Calculated properties

Formula, Symmetry, Theory, Remark, Result
bismuth iridium oxide (BiIrO3), #63, r²SCAN+rVV10, -, calculated direct band gap 1.17 eV
platinum chromium titanium oxide (Pt2CrTiO6), #2, r²SCAN+U, the magnetic order is undecided, net magnetic moment μ 0.00 μB/atom